alpha-cristobalite SiO₂ (101) surface carrying 4.9 × 10¹⁴ single silanols/cm², band of the bend of CH bonded to two C (the 4th highest in wavenumber of 7 such; 2 modes per cell) at the reacting site after the step O-H* + SiPh(OMe)3 → O-SiPh(OMe)2* + MeOH, computational cell 1.6 nm² in area
functional: rev-vdW-DF2
remark: such values missed their lab check in r2SCAN+rVV10; the product may have lower forms
harmonic freq. (intensity-weighted avg.): 981 cm⁻¹

otherwise H-terminated Si(001)-2×1, band of the symmetric stretch of H bonded to B and Si (mixed with the antisymmetric stretch of H bonded to B and Si; one mode per cell) at the reacting site after the step B2H6(g) → BH3* + BH3(g) (at the two atoms of one dimer (bare Si and bare Si)), computational cell 2.4 nm² in area
functional: r²SCAN+rVV10
remark: the product may have lower forms
harmonic vibrational wavenumber ν̃: 1730 cm⁻¹
vibrational wavenumber in the harmonic approximation with hydrogen exchanged for deuterium: 1245 cm⁻¹